Fr2Rb6Te3Se (Fmm2) by r²SCAN → electron effective mass 0.31 m0
FeSnSi (I4/mmm) by PET-OMat-S (machine-learned potential) → K0 104 GPa
GeSiC (P3m1) by PET-OMat-S (machine-learned potential) → atomic volume 14.3 Å3/atom
Ag2TiSe3 (Imm2) by PBEsol+DMFT → maximum dynamically screened moment of a d shell in the paramagnetic state 0.035 μ_B, max. d-shell μ_inst 1.500 μ_B